First-principles data

* orthorhombic Sc₂AlN₃ (Immm, #71), (001) surface plane, d_slab = 9.2 Å: DFT (PBEsol) electron affinity (EA) 2.5 eV
* CuHFCl (R3m), sheet, 3 layers: r2SCAN+D3(BJ)-ATM calculated energy gap 0.0 eV
* CdI2-type SnSe₂, two-dimensional structure, 3L: r2SCAN+rVV10 IP 6.2 eV
* W₃S₅Se, two-dimensional structure: DFT (PBEsol) a-axis length 3.166 Å, unit cell dimension b 16.44 Å, out-of-plane distance between the outermost atoms 3.312 Å
* trigonal Cd₃ZnSe₂Te₂ (P3m1, #156), (112̄0) surface plane, d_slab = 6.7 Å: DFT (PBE) IP 5.6 eV
* beta-FeB (Pnma), (001) surface, 4.0 Å film: SevenNet-0 (machine-learned potential) surface energy per unit area 2.6 J m-2
* CoSbS (P213), neutral Sb vacancy, 24-atom cell, from the pure elements: RPBE (remark: doubtful: it includes the strain energy of another functional's geometry) defect formation energy 1.9 eV
* orthorhombic PtNiGe (Pmmn, #59), (100) surface plane, d_slab = 5.6 Å: DFT (r2SCAN) surface energy per unit area 1.3 J m-2
* rhombohedral SrPbPI (R3m, #160), two-dimensional structure, 1-layer slab: HSE03 calculated energy gap 1.5 eV
* tetragonal Cs₂TiBrICl₄ (I4mm, #107), (100) surface plane, d_slab = 3.7 Å: DFT-LDA electron affinity (EA) 4.8 eV
* rock-salt SrO (Fm3̄m, #225), phosphorus on the oxygen site (P_O), 1-in-16 replacement: WC net spin magnetization integrated over the cell 1 μ_B, largest local magnetic moment (spin contribution) 0.490 μ_B
* geikielite (MgTiO3) (R-3), (11-20) surface, 7.6 Å film: rigid-ion Morse (force field) surface energy per unit area 1.7 J m-2